DFT results

With optB88-vdW, we obtain for trigonal VMoP2 (P-3m1) a density of states within about 0.2 eV of the Fermi energy of 0.490 states/eV per atom and a mean Fermi velocity ⟨v_F⟩ of 3.575 10⁵ m/s. Calculations on tetragonal Fr2AuScBr2Cl4 (I4/mmm) with r2SCAN yield an average ε_∞ of 3.388, a mean long-wavelength refractive index of 1.841 and a birefringence n_∥ − n_⊥ relative to the optic axis of 0.171. Calculations on tetragonal Pd2InGa (P4/mmm) with HSE06 yield a Debye temperature from elastic constants of 260.2 K. With PET-OMAD-S+D3(BJ) (machine-learned potential), we obtain for RbKPdBr4 (Pmmm) (+3.38% shear strain between [001] and [100]) a strain energy of 1.204 meV atom⁻¹ and a shearing stress of 0.351 GPa. Calculations on orthorhombic copper germanium selenide ((010) plane strained biaxially by +1%) with r2SCAN yield a density of states within about 0.2 eV of the Fermi energy of 0.143 states/eV per atom, a strain energy of 1.698 meV atom⁻¹ and a ⟨σ_∥⟩ (tension positive) of 1.243 GPa. With MS1, we obtain for Sc3InAlN5 (R3m) an E_f of -1.3 eV/atom. With PET-OMAD-S (machine-learned potential), we obtain for Cu3ScIn2O6 (C2/m) a Debye temperature from elastic constants of 374.1 K. Calculations on rhombohedral Mg2NiCu3 (R-3m) with PBEsol (remark: without LO-TO splitting) yield a maximum zone-center phonon frequency (no LO-TO splitting) of 327 1/cm. Calculations on cubic CdSnF6 (Fm-3m) with LDA yield an E_f of -2.6 eV/atom. Calculations on cubic TaRhPtCu (F-43m) with HISS yield a lowest optical phonon frequency at Γ (imaginary shown as negative) of 139.6 1/cm. Calculations on Co2VSi2 (I4/mmm) with PET-OMat-S (machine-learned potential) yield a G_VRH of 61.18 GPa, an E_VRH of 165.5 GPa, a C11 of 254.9 GPa, a C12 of 167.7 GPa, a C13 of 132.2 GPa and a C33 of 315.9 GPa. With HSE06, we obtain for monoclinic In3GaAlAs5 (Cm) (pressurized to 4 GPa) a calculated direct band gap of 1.253 eV. With r2SCAN, we obtain for In4AsN3 (Pm-3m) (remark: doubtful: the cell and its end members may not have kept one structure) an enthalpy of mixing ΔH_mix from the Fm-3m end members InN and InAs of 423.4 meV atom⁻¹. With rev-vdW-DF2, we obtain for tetragonal TaMoW3 (I4mm) a calculated energy band gap of 0.0 eV. With PBEsol, we obtain for monoclinic NaMgCuSe2 (P2/c) a m_h* (harmonic average over directions) of 0.805 m_0, a G_VRH of 11.92 GPa, an E_VRH of 31.00 GPa, a Poisson's ratio ν_H in the Hill approximation of 0.300 and an isotropic aggregate V_P of 3.270 km/s. With HSE06, we obtain for Pt4CuAgGa2 (Cmmm) a bulk modulus of 197 GPa.